Simulation summary

Compound & Case & Theory & Remark & Result \\
\hline
hydroxylated (101) surface of α-cristobalite SiO₂, 4.9 OH nm⁻², all single silanols & reaction O-SiMe3* + BCl3 → O-BCl2* + SiMe3Cl (inhibitor's displacement; following O-H* + SiMe3(NMe2) → O-SiMe3* + HNMe2; the grafted Si is bonded to one O of the surface), in-plane supercell area 1.63 nm² & transition-state theory on HSE06-D3(BJ)//r2SCAN+rVV10 & not checked against measurements & log10 of the rate constant in s⁻¹ from the adsorbed state at 300 °C -5.8; log10 of the rate constant in s⁻¹ from the adsorbed state at 400 °C -3.2 \\
H-covered Si(001)-2×1, with its top three layers of Ge & reaction H* + H* → H2(g) (recombinative desorption; both atoms leave one Ge atom) with both atoms from the first of two neighbouring top atoms that aren't dimerised (GeH-H and GeH-H), 2.36 nm² cell & transition-state theory on HSE06-D3(BJ)//r2SCAN+rVV10 & r2SCAN+rVV10 missed its lab check on barriers & common logarithm of the reaction rate constant over the barrier (s⁻¹) at T = 400 °C 1.3; common logarithm of the reaction rate constant over the barrier (s⁻¹) at T = 600 °C 4.2; common logarithm of the reaction rate constant over the barrier (s⁻¹) at T = 800 °C 6.0; common logarithm of the reaction rate constant over the barrier (s⁻¹) at T = 1000 °C 7.2 \\
Cl-covered Si(110) & reaction GeH2(g) + Cl* → GeH2Cl* (insertion in a surface bond) at a surface Si atom, 1.25 nm² cell & transition-state theory on rev-vdW-DF2//r2SCAN+rVV10 & not checked against measurements; includes the strain of a crowded layer & log10 of the rate constant in s⁻¹ from the adsorbed state at 800 °C 8.4; log10 of the rate constant in s⁻¹ from the adsorbed state at 1000 °C 8.7 \\